{"formula": "orthorhombic Y2FeNiGe4", "sg": "Amm2", "case": "(010) facet, 6.1 Å thick film", "xc": "r²SCAN", "remark": "doubtful: the cells may differ in a second way, such as a distortion that only some of them made, so their differences needn't come from the stated change", "surface energy γ [J m⁻²]": 1.16}
{"formula": "monoclinic Sr2PdGe2", "sg": "C2/m", "case": "(010) facet, 8.8 Å thick film", "xc": "vdW-DF3-opt2", "remark": "doubtful: it includes the strain energy of another functional's geometry", "surface energy γ [J m⁻²]": 0.91}
{"formula": "Au2ZnAl2", "sg": "Pmmn", "case": "(010) surface, 6.5 Å film", "xc": "r²SCAN", "surface energy γ [J m⁻²]": 1.10}
{"formula": "tetragonal Ag4SnSb", "sg": "P4/mmm", "case": "(110) facet, 10.5 Å thick film", "xc": "vdW-DF3-opt1", "remark": "doubtful: it includes the strain energy of another functional's geometry", "surface energy γ [J m⁻²]": 0.58}
{"formula": "hexagonal La2CrAl3", "sg": "P6_3/mmc", "case": "(10-10) facet, 9.9 Å thick film", "xc": "PBEsol", "surface energy γ [J m⁻²]": 1.14}
{"formula": "monoclinic Mg5HfAu6", "sg": "C2/m", "case": "(100) facet, 20.9 Å thick film", "xc": "MACE-MPA-0 (machine-learned potential)", "surface energy γ [J m⁻²]": 0.69}
{"formula": "monoclinic CuAlSeTe", "sg": "Cc", "case": "(010) facet, 16.3 Å thick film", "xc": "BLYP", "remark": "doubtful: it includes the strain energy of another functional's geometry", "surface energy γ [J m⁻²]": 0.21}
{"formula": "rhombohedral V3W3Ge2", "sg": "R32", "case": "(10-10) facet, 7.9 Å thick film", "xc": "PET-OMat-S (machine-learned potential)", "surface energy γ [J m⁻²]": 2.42}
{"formula": "orthorhombic strontium metasilicate (SrSiO3)", "sg": "Pna2_1", "case": "(010) facet, 22.5 Å thick film", "xc": "r²SCAN", "surface energy γ [J m⁻²]": 0.63}
{"formula": "ScNi2Al2", "sg": "P4/nmm", "case": "(100) surface, 3.8 Å film", "xc": "HSE12s", "remark": "doubtful: it includes the strain energy of another functional's geometry", "surface energy γ [J m⁻²]": 1.57}
{"formula": "tetragonal Zr2NbBi", "sg": "P4/mmm", "case": "(110) facet, 15.5 Å thick film", "xc": "r2SCAN+SOC", "remark": "doubtful: it includes the strain energy of another functional's geometry", "surface energy γ [J m⁻²]": 1.28}
{"formula": "cubic VIr3", "sg": "Pm-3m", "case": "(311) facet, 4.6 Å thick film", "xc": "HSE12s", "remark": "doubtful: it includes the strain energy of another functional's geometry", "surface energy γ [J m⁻²]": 3.46}
{"formula": "hexagonal Cr2MoVN4", "sg": "P-6m2", "case": "(11-20) facet, 6.9 Å thick film", "xc": "MACE-MPA-0 (machine-learned potential)", "surface energy γ [J m⁻²]": 1.95}
{"formula": "tetragonal Hf4TiN4", "sg": "I4/m", "case": "(001) facet, 4.5 Å thick film", "xc": "PET-MAD-S 1.6 (machine-learned potential)", "surface energy γ [J m⁻²]": 1.75}
{"formula": "orthorhombic CuGa2AsSe2", "sg": "Cmc2_1", "case": "(010) facet, 10.3 Å thick film", "xc": "r2SCAN+SOC", "remark": "doubtful: it includes the strain energy of another functional's geometry", "surface energy γ [J m⁻²]": 0.34}
{"formula": "tetragonal TaMo", "sg": "I4/mmm", "case": "(110) facet, 11.2 Å thick film", "xc": "PBEsol", "surface energy γ [J m⁻²]": 3.60}
{"formula": "monoclinic CrRu2", "sg": "C2/m", "case": "(100) facet, 9.3 Å thick film", "xc": "r2SCAN+rVV10", "surface energy γ [J m⁻²]": 3.26}
{"formula": "monoclinic CsTlTeSe2", "sg": "C2/m", "case": "(001) facet, 9.0 Å thick film", "xc": "HISS", "remark": "doubtful: it includes the strain energy of another functional's geometry", "surface energy γ [J m⁻²]": 0.06}
{"formula": "TlSe-type In0.5Ga0.5Se", "sg": "I4/mcm", "case": "(100) facet, 12.2 Å thick film", "xc": "r2SCAN+SOC", "remark": "doubtful: it includes the strain energy of another functional's geometry", "surface energy γ [J m⁻²]": 0.17}
{"formula": "CaAu2In", "sg": "P63/mmc", "case": "(10-10) surface, 4.1 Å film", "xc": "HSE06", "remark": "doubtful: it includes the strain energy of another functional's geometry", "surface energy γ [J m⁻²]": 0.95}
{"formula": "orthorhombic Zr3MoRu2Si3", "sg": "Amm2", "case": "(010) facet, 11.8 Å thick film", "xc": "r²SCAN", "surface energy γ [J m⁻²]": 2.63}
{"formula": "monoclinic zirconium(IV) oxide", "case": "(110) facet, 3.6 Å thick film", "observed": "ZrO2 (monoclinic, P21/c): mean surface energy = 2.9 J/m² (surface enthalpy, hydrated surface, averaged over facets, calorimetry on nanoparticles)", "xc": "rigid-ion Morse (force field)", "surface energy γ [J m⁻²]": 2.19}
{"formula": "monoclinic barium molybdate(VI) (BaMoO4)", "sg": "P2_1/m", "case": "(001) facet, 14.9 Å thick film", "xc": "PBEsol", "surface energy γ [J m⁻²]": 0.28}
{"formula": "Rh2CoAl", "sg": "Fm-3m", "case": "(110) surface, 8.3 Å film", "xc": "r²SCAN", "surface energy γ [J m⁻²]": 1.97}